First-principles data

Q: What does DFT-PBEsol give for In5Al2PAs6 (space group Imm2) (remark: doubtful: the gap is so narrow that the bands may be inverted)?
A: The effective mass of electrons is 0.02 m0.

Q: What does PBE+D3(BJ) give for Bi2Sb2S3Se3 (space group R3m)?
A: The effective mass of electrons is 0.19 m0.

Task: estimate the DFT-PBEsol result for cubic double perovskite Sr2ZnWO6.
Answer: effective mass of electrons 1.60 m0

Q: What does r²SCAN+SOC give for AlSb (space group F-43m) (+3% biaxial strain in the (111) plane)?
A: The effective mass of electrons is 0.17 m0.
Experimentally, unstrained AlSb (F-43m) has an electron mass of 0.3 m_e (optical).